Sr2HfTaO6 in P4/mmm, 1 + 1 superlattice; DFT (PBEsol); density of states within about 0.4 eV of the Fermi energy: 0.178 states/eV per atom; shear modulus (VRH average): 89.48 GPa; Young's modulus (Voigt–Reuss–Hill average): 231.5 GPa; Voigt-Reuss-Hill Poisson ratio ν<sub>VRH</sub>: 0.294; polycrystalline longitudinal sound velocity: 6.255 km s⁻¹; polycrystalline transverse sound velocity: 3.380 km s⁻¹
TlGaSeTe in R3m; TPSS; density of states within about 0.4 eV of the Fermi energy: 0.139 states/eV per atom
FeCoPdNi in Pmmm; DFT (LDA); density of states within about 0.4 eV of the Fermi energy: 0.889 states/eV per atom; DOS spin polarization near E<sub>F</sub>: -50.27 %; maximum atom-resolved spin moment: 2.744 Bohr magnetons
CoNiTe<sub>4</sub> in P-3m1, 2 + 2 superlattice; DFT (PBE); density of states within about 0.4 eV of the Fermi energy: 0.565 states/eV per atom
FeMo in Pm-3m, 1 + 1 superlattice; DFT (PBE); density of states within about 0.4 eV of the Fermi energy: 1.069 states/eV per atom; DOS spin polarization near E<sub>F</sub>: 35.29 %; maximum atom-resolved spin moment: 1.934 Bohr magnetons; polarization-averaged intraband plasma energy: 5.781 eV; directionally averaged resistivity–mean free path product: 7.647 10⁻¹⁶ Ω m²
Ta<sub>2</sub>SnPbS<sub>4</sub> in P-6m2, 2 + 2 superlattice; DFT (PBEsol) (remark: doubtful); density of states within about 0.4 eV of the Fermi energy: 0.314 states/eV per atom
Zr2HfTaGe4 in Pmmm, 1 + 1 superlattice; DFT (PBEsol); density of states within about 0.4 eV of the Fermi energy: 0.471 states/eV per atom
FeNiGe in P63/mmc; DFT (PBE); density of states within about 0.4 eV of the Fermi energy: 0.921 states/eV per atom; DOS spin polarization near E<sub>F</sub>: -50.66 %; maximum atom-resolved spin moment: 2.300 Bohr magnetons
CoPt<sub>2</sub>Ni<sub>2</sub> in R3m; DFT (r2SCAN); density of states within about 0.4 eV of the Fermi energy: 0.926 states/eV per atom; DOS spin polarization near E<sub>F</sub>: -65.27 %; maximum atom-resolved spin moment: 1.989 Bohr magnetons
PtAu in Cmmm, 3 + 3 superlattice; DFT (PBE); density of states within about 0.4 eV of the Fermi energy: 0.767 states/eV per atom
Zr<sub>2</sub>TaTiSi<sub>4</sub> in Pm, 1 + 1 superlattice; vdW-DF-cx; density of states within about 0.4 eV of the Fermi energy: 0.405 states/eV per atom
Al<sub>2</sub>Ga<sub>2</sub>N<sub>2</sub>PAs in Pm, 1 + 1 superlattice; DFT (r2SCAN); density of states within about 0.4 eV of the Fermi energy: 0.083 states/eV per atom
HfWN<sub>2</sub> in P-6m2; DFT (PBE); density of states within about 0.4 eV of the Fermi energy: 0.188 states/eV per atom
SnMoNi<sub>6</sub> in P2<sub>1</sub>/m, 2 + 2 superlattice; LDA (VWN); density of states within about 0.4 eV of the Fermi energy: 0.790 states/eV per atom
Hf2MoWN4 in P-6m2, 1 + 1 superlattice; DFT (LDA); density of states within about 0.4 eV of the Fermi energy: 0.454 states/eV per atom
YScIn in P3m1, 4 + 4 superlattice; vdW-DF2 (remark: doubtful); density of states within about 0.4 eV of the Fermi energy: 1.168 states/eV per atom
CdNiS<sub>2</sub> in P3m1; AM05; density of states within about 0.4 eV of the Fermi energy: 0.762 states/eV per atom; DOS spin polarization near E<sub>F</sub>: -30.64 %; maximum atom-resolved spin moment: 0.816 Bohr magnetons
PtPdTe2SeS in Pm, 1 + 1 superlattice; DFT (PBEsol); density of states within about 0.4 eV of the Fermi energy: 0.370 states/eV per atom
SrNaIn<sub>2</sub> in Fm-3m; DFT (LDA); density of states within about 0.4 eV of the Fermi energy: 0.520 states/eV per atom
NbMoSe<sub>4</sub> in Cm; r2SCAN+D3(BJ) (remark: doubtful); density of states within about 0.4 eV of the Fermi energy: 0.453 states/eV per atom
L10 PdPt, 1 + 1 superlattice; revPBE (remark: doubtful); density of states within about 0.4 eV of the Fermi energy: 1.606 states/eV per atom
PdCuSn<sub>2</sub> in Pmma; DFT (PBE); density of states within about 0.4 eV of the Fermi energy: 0.396 states/eV per atom
NbMoSe<sub>2</sub>S<sub>2</sub> in P-6m2, 4 + 4 superlattice; GFN1-xTB (tight binding) (remark: doubtful: it relaxed to a cell whose proportions differ from the given one's by over 8%); density of states within about 0.4 eV of the Fermi energy: 0.515 states/eV per atom
Au<sub>2</sub>Pd<sub>3</sub> in Immm; DFT (PBE) (remark: doubtful); density of states within about 0.4 eV of the Fermi energy: 0.911 states/eV per atom